Ni$_{6}$BP$_{2}$ (space group I4/mmm) by r2SCAN => calculated bandgap 0.0 eV
TiCs$_{2}$Te$_{3}$ (space group Cmcm) by r2SCAN+rVV10 => volume 42 Å³ per atom
(0001)-oriented L11 CuNi surface by r2SCAN => specific surface energy 1.9 J/m2
Be$_{2}$SiC$_{2}$ (space group Pmm2) by r2SCAN => density 2.84 g/cc, formation energy ΔE$_{cp}$ relative to the most competing phases 33 meV per atom, cohesion energy 5.76 eV per atom
Hg$_{4}$Zr$_{6}$Sc$_{3}$B$_{16}$ (space group P$\bar{3}$m1) by r2SCAN => total magnetic moment per atom 0.0 Bohr magnetons per atom
CuCsTe (space group P2$_{1}$3) by r2SCAN+rVV10 => volume 32 Å³ per atom
Al$_{2}$Ni$_{3}$Ge$_{2}$ (space group R$\bar{3}$m) by PBEsol => calculated bandgap 0.0 eV
K7AsTeS (space group P63mc), (21-30) surface by r2SCAN+rVV10 (remark: perhaps lowered by a distortion) => specific surface energy 0.3 J/m2